PET-OMat-S (machine-learned potential) predicts that a (11-20)-oriented surface of MgPbF₆ in R-3, No. 148 (t_film = 8.0 Å) has a surface energy of 0.66 J/m^2.
r2SCAN+D3(BJ)-ATM predicts that v_Al⁰ in V₂AlN in P6₃/mmc, No. 194 (32-atom supercell) has a density of states within about 0.4 eV of the Fermi energy of 0.652 states/eV per atom.
r2SCAN meta-GGA predicts that Y₆RhTe₂ in P31m, No. 157 has a density of states within about 0.4 eV of the Fermi energy of 0.946 states/eV per atom.
DFT (PBEsol) gives Ti₄Nb₄Zn in I4/mmm, No. 139 (remark: without LO-TO splitting) a highest phonon wavenumber at q = 0 (without LO–TO splitting) of 249 cm⁻¹.
DFT (PBEsol) predicts that Sn_Ge in Cu2Sb-type manganese aluminum germanide (sublattice concentration 1/8) has a density of states within about 0.4 eV of the Fermi energy of 0.544 states/eV per atom, a spin polarization around the Fermi energy of -37.85 %, a total magnetic moment per cell of 14.01 μB and a largest local spin magnetic moment μ_spin of 1.866 μB.
DFT-LDA gives a neutral S vacancy (site 2 of 4) in Bi5S7 in C2/m (36-atom cell) a density of states within about 0.4 eV of the Fermi energy of 0.139 states/eV per atom.
r2SCAN meta-GGA predicts that Ti₄Nb₂CN₅ in C2/m, No. 12 has a unit-cell edge length a of 10.13 Å, a lattice constant b of 3.041 Å, a lattice constant c of 8.626 Å, a ρ of 6.345 g cm⁻³, an avg. NN distance r_NN of 2.124 Å and a lattice parameter β (conventional cell) of 115.2 °.
r2SCAN meta-GGA predicts that Oᵢ⁰ in CoPdSb₂ in P-3m1, No. 164 (36-atom supercell) has a density of states within about 0.4 eV of the Fermi energy of 0.542 states/eV per atom.
HSE06 hybrid DFT gives a (100)-oriented surface of Mg₃Hf₂TaN₆ in C2/m, No. 12 (t_film = 19.9 Å) a work function Φ of 1.92 eV.
TASK gives a (010)-oriented surface of BaScAuSe₃ in P2₁/m, No. 11 (t_film = 8.1 Å) an ionization potential of 4.90 eV.
DFT (PBEsol) predicts that C_B in ZrCo₂BSi in I4mm, No. 107 (sublattice concentration 1/5) (remark: doubtful: the average over energy may be far from the value at the Fermi level itself, and can even change the other way) has a density of states within about 0.4 eV of the Fermi energy of 0.544 states/eV per atom.
HSE12s gives the (001) surface of Fr2SnI4 in I4/mmm (9.6 Å film) an electron affinity of 3.10 eV.